First-principles data

Calculations on an O vacancy near the interface of amorphous Al2O3 on SnO(001) (2.8 Å into the SnO from interface 2, at a site bonded to 4 Sn) with HISS (remark: one site in one model; one charge is only metastable; not converged with the cell's size; the same calculation in HSE06 missed its lab check) yield an energy of the +2/+1 transition level relative to the valence-band edge of SnO of -0.13 eV.